- α-cristobalite SiO2(101) with 4.9 single silanols per nm², surface O atom (bonded to Si, and to Hf of the adsorbate; 0.3 Å below the adsorbate-free surface's top heavy atom) beside the adsorbed product of the step O-HfCl3* + N2H4 → O-HfCl2(NHNH2)* + HCl (earlier: HfCl4 binds at O-H and loses Cl as HCl), coverage 0.61 per nm²: r2SCAN ΔSCF on r2SCAN+rVV10 geometries (remark: its lab check passed, but had no case like this; the product may have lower forms) O 1s core-level binding energy (CLBE, from the surface's pre-adsorption vacuum level, aligned to one measured peak) 536.96 eV, O 1s relative binding energy (substrate line set to zero) -1.01 eV, initial-state part of BE(O 1s) − BE(substrate O 1s) -0.39 eV, O 1s final-state shift vs. the substrate line -0.62 eV
- clean (1̄11) face of HfO₂ in the monoclinic phase, O atom (bonded to H and C, and to Hf of the surface; donating an H bond to O) of intact adsorbed iPrOH, coverage 0.76 per nm²: PBEsol ΔSCF on r2SCAN+rVV10 geometries (remark: its lab check passed, but had no case like this) O 1s core-level binding energy (CLBE, from the surface's pre-adsorption vacuum level, aligned to one measured peak) 537.74 eV, O 1s relative binding energy (substrate line set to zero) 2.09 eV
- am-Al₂O₃ with a surface OH concentration of 7.2 per nm², O atom (bonded to H and Si, and to Al of the surface) of intact adsorbed SiMe3(OH), coverage 0.90 per nm²: HSE06 ΔSCF on r2SCAN+rVV10 geometries (remark: its lab check passed, but had no case like this; one small patch, and a learned potential made the glass; the surface is metastable, as it has a lower form) O 1s core-level binding energy (CLBE, from the surface's pre-adsorption vacuum level, aligned to one measured peak) 539.05 eV, O 1s relative binding energy (substrate line set to zero) 3.06 eV